DFT results

According to DFT-PBEsol, hexagonal In$_5$Cu$_3$La$_4$ [P$\bar{6}$m2] has a density ρ of 7.41 g/cc, a formation energy ΔE$_{cp}$ relative to the most competing phases of 57 meV atom⁻¹ and an electronic DOS g(E$_F$) of 0.99 per eV per atom.

According to DFT-r2SCAN, monoclinic W$_4$Ge$_3$ [P2$_1$/m] has a density ρ of 12.04 g/cc, a formation energy ΔE$_{cp}$ relative to the most competing phases of 139 meV atom⁻¹, an atomisation energy per atom of 6.08 eV per atom and an electronic DOS g(E$_F$) of 0.34 per eV per atom.

At the r²SCAN+U level, orthorhombic dinickel trioxide [Fdd2] shows a density ρ of 6.18 g/cc, a formation energy ΔE$_{cp}$ relative to the most competing phases of 166 meV atom⁻¹ and an electronic DOS g(E$_F$) of 0.12 per eV per atom. When Ni2O3 (phase not stated) is measured, the density is 4.83 g/cm³.

According to DFT-r2SCAN, trigonal Mo$_5$N$_4$ [P3m1] has a density ρ of 9.24 g/cc, an atomisation energy per atom of 5.71 eV per atom and an electronic DOS g(E$_F$) of 0.41 per eV per atom.

According to r²SCAN+rVV10, rhombohedral Ge$_3$Se$_4$ [R$\bar{3}$m] has a density ρ of 5.73 g/cc, a formation energy ΔE$_{cp}$ relative to the most competing phases of 69 meV atom⁻¹, an atomisation energy per atom of 3.48 eV per atom and an electronic DOS g(E$_F$) of 0.35 per eV per atom.

At the DFT-r2SCAN level, tetragonal AlNbZr$_2$ [P4$_2$/mmc] shows a density ρ of 6.32 g/cc, a formation energy ΔE$_{cp}$ relative to the most competing phases of 113 meV atom⁻¹, an atomisation energy per atom of 5.54 eV per atom and an electronic DOS g(E$_F$) of 1.16 per eV per atom.

According to r²SCAN+rVV10, tetragonal MgGe$_2$Bi$_2$ [I4$_1$/amd] has a density ρ of 6.18 g/cc, a formation energy ΔE$_{cp}$ relative to the most competing phases of 227 meV atom⁻¹, an atomisation energy per atom of 2.88 eV per atom and an electronic DOS g(E$_F$) of 0.21 per eV per atom.

At the DFT-r2SCAN level, monoclinic CoAg$_2$Ge$_2$Te$_5$ [Cm] shows a density ρ of 6.66 g/cc, a formation energy ΔE$_{cp}$ relative to the most competing phases of 22 meV atom⁻¹, an atomisation energy per atom of 3.05 eV per atom and an electronic DOS g(E$_F$) of 0.28 per eV per atom.

According to DFT-r2SCAN, orthorhombic Ge$_2$ON$_2$ [Pnma] has a density ρ of 4.71 g/cc, a formation energy ΔE$_{cp}$ relative to the most competing phases of 518 meV atom⁻¹ and an atomisation energy per atom of 4.18 eV per atom.

According to DFT-r2SCAN, triclinic Al$_2$Mn$_4$Ni$_5$Be$_2$Ge$_5$O$_{24}$ [P1] has a density ρ of 5.22 g/cc, a formation energy ΔE$_{cp}$ relative to the most competing phases of 58 meV atom⁻¹ and an atomisation energy per atom of 5.26 eV per atom.

At the DFT-r2SCAN level, MnHf2MoN2 [Pmma] shows a density ρ of 11.68 g/cc, a formation energy ΔE$_{cp}$ relative to the most competing phases of 96 meV atom⁻¹, an atomisation energy per atom of 6.40 eV per atom and an electronic DOS g(E$_F$) of 0.38 per eV per atom.

According to DFT-r2SCAN, Rh2ZrO5 [C2/c] has a density ρ of 6.79 g/cc and an atomisation energy per atom of 5.68 eV per atom.

According to DFT-r2SCAN, orthorhombic PdRhGe [Pnma] (spin-paired calculation) has a density ρ of 10.83 g/cc, an atomisation energy per atom of 4.94 eV per atom and an electronic DOS g(E$_F$) of 0.48 per eV per atom.

According to DFT-r2SCAN, orthorhombic SnMgP$_2$ [Pbam] has a density ρ of 3.35 g/cc, a formation energy ΔE$_{cp}$ relative to the most competing phases of 43 meV atom⁻¹ and an atomisation energy per atom of 3.30 eV per atom.

According to DFT-r2SCAN, Ge3MoN3 [P-1] (no spin) has a density ρ of 6.36 g/cc, an atomisation energy per atom of 4.71 eV per atom and an electronic DOS g(E$_F$) of 0.102 per eV per atom.

According to r²SCAN+rVV10, trigonal NbInBiTe$_5$ [P3] has a density ρ of 6.57 g/cc, a formation energy ΔE$_{cp}$ relative to the most competing phases of 44 meV atom⁻¹, an atomisation energy per atom of 3.44 eV per atom and an electronic DOS g(E$_F$) of 0.20 per eV per atom.

At the DFT-r2SCAN level, CsLiGe2 [Fd-3m] shows a density ρ of 3.77 g/cc and an atomisation energy per atom of 2.82 eV per atom.

According to r²SCAN+rVV10, trigonal Ni$_2$TeS$_2$ [P$\bar{3}$] has a density ρ of 5.68 g/cc, a formation energy ΔE$_{cp}$ relative to the most competing phases of 46 meV atom⁻¹, an atomisation energy per atom of 4.08 eV per atom and an electronic DOS g(E$_F$) of 0.43 per eV per atom.

At the r²SCAN+rVV10 level, orthorhombic NbTaIrO$_7$ [Pna2$_1$] shows a density ρ of 8.34 g/cc, a formation energy ΔE$_{cp}$ relative to the most competing phases of 89 meV atom⁻¹ and an atomisation energy per atom of 6.59 eV per atom.

According to DFT-r2SCAN, NaCa6Ni3O12 [R32] has a density ρ of 4.19 g/cc, a formation energy ΔE$_{cp}$ relative to the most competing phases of 17 meV atom⁻¹ and an atomisation energy per atom of 5.09 eV per atom.

At the r²SCAN+rVV10 level, monoclinic Ru$_2$AuAgSe$_5$ [Pc] shows a density ρ of 8.77 g/cc, a formation energy ΔE$_{cp}$ relative to the most competing phases of 61 meV atom⁻¹, an atomisation energy per atom of 4.11 eV per atom and an electronic DOS g(E$_F$) of 0.06 per eV per atom.

According to r²SCAN+rVV10, orthorhombic PbCa$_2$Te$_3$ [Immm] has a density ρ of 5.64 g/cc, a formation energy ΔE$_{cp}$ relative to the most competing phases of 15 meV atom⁻¹ and an atomisation energy per atom of 3.94 eV per atom.

According to DFT-r2SCAN, monoclinic NbCu$_2$O$_3$ [C2/m] has a density ρ of 6.08 g/cc, a formation energy ΔE$_{cp}$ relative to the most competing phases of 281 meV atom⁻¹ and an atomisation energy per atom of 5.32 eV per atom.

At the r²SCAN+rVV10 level, monoclinic VSn$_2$O$_4$F [P2$_1$/c] shows a density ρ of 5.79 g/cc, a formation energy ΔE$_{cp}$ relative to the most competing phases of 31 meV atom⁻¹, an atomisation energy per atom of 5.22 eV per atom and an electronic DOS g(E$_F$) of 0.08 per eV per atom.

At the DFT-r2SCAN level, Ga2B [P2/m] shows a density ρ of 5.28 g/cc, a formation energy ΔE$_{cp}$ relative to the most competing phases of 72 meV atom⁻¹, an atomisation energy per atom of 3.88 eV per atom and an electronic DOS g(E$_F$) of 0.11 per eV per atom.

According to DFT-r2SCAN, triclinic SrP$_2$Se$_6$ [P$\bar{1}$] has a density ρ of 4.15 g/cc, a formation energy ΔE$_{cp}$ relative to the most competing phases of 118 meV atom⁻¹ and an atomisation energy per atom of 3.18 eV per atom.

At the DFT-r2SCAN level, orthorhombic BeRe$_2$Si$_3$ [Amm2] shows a density ρ of 10.50 g/cc, an atomisation energy per atom of 5.92 eV per atom and an electronic DOS g(E$_F$) of 0.018 per eV per atom.

At the DFT-r2SCAN level, hexagonal TaB$_6$ [P6$_3$/mmc] shows a density ρ of 7.38 g/cc, a formation energy ΔE$_{cp}$ relative to the most competing phases of 380 meV atom⁻¹, an atomisation energy per atom of 6.41 eV per atom and an electronic DOS g(E$_F$) of 0.34 per eV per atom.

At the r²SCAN+U level, monoclinic FeZnO$_2$ [Cm] shows a density ρ of 5.25 g/cc.

At the optB86b-vdW level, triclinic RuAu$_2$S$_8$ [P$\bar{1}$] shows a density ρ of 6.12 g/cc, a formation energy ΔE$_{cp}$ relative to the most competing phases of 85 meV atom⁻¹ and an electronic DOS g(E$_F$) of 0.36 per eV per atom.

At the DFT-r2SCAN level, orthorhombic MoNbTi$_2$ [Pmmm] shows a density ρ of 7.09 g/cc, a formation energy ΔE$_{cp}$ relative to the most competing phases of 62 meV atom⁻¹, an atomisation energy per atom of 5.37 eV per atom and an electronic DOS g(E$_F$) of 1.31 per eV per atom.

At the r²SCAN+rVV10 level, Ga₂BaGeTe₅ [P-1, no. 2] shows a density ρ of 5.29 g/cc, a formation energy ΔE$_{cp}$ relative to the most competing phases of 31 meV atom⁻¹, an atomisation energy per atom of 3.47 eV per atom and an electronic DOS g(E$_F$) of 0.02 per eV per atom.